Formula  Case  Theory  Remark  Electronic adsorption energy ΔE$_{ads}$, exothermic negative [eV]
SiCl$_{2}$ adsorbed on the hydroxylated α-Al$_{2}$O$_{3}$ (0001) surface (15.3 bridging OH nm⁻²)  associative (non-dissociative) adsorption at 0.73 nm⁻²  RPBE-D3//r2SCAN+rVV10  not checked against measurements  -1.45
EtOH adsorbed on amorphous SiO2 with 4.1 OH per nm²  associative (non-dissociative) adsorption at 0.69 nm⁻²  RPBE-D3//r2SCAN+rVV10  the same calculation in r2SCAN+rVV10 missed its lab check; one small patch, and a learned potential made the glass; the surface is metastable, as it has a lower form  -0.92
H2O adsorbed on hydroxylated monoclinic HfO2(-111), with 2.3 terminal OH, 2.3 bridging OH and 2.3 H2O per nm²  associative (non-dissociative) adsorption at 0.76 nm⁻²  HSE06-D3//r2SCAN+rVV10  not checked against measurements  -1.01
NH$_{2}$ on the 0.5 ML threefold-O (2×1) precovered Mo(110) surface  associative (non-dissociative) adsorption at 0.89 nm⁻²  rev-vdW-DF2  not checked against measurements  -3.56
AlCl3 on the Si(100)-(2×1):H surface, one H on every dimer atom  0.85 intact molecules per nm²  CCSD(T)-corrected RPA+rSE//r2SCAN+rVV10  not checked against measurements; counts from the monomer, though the vapour can be largely dimers  -0.74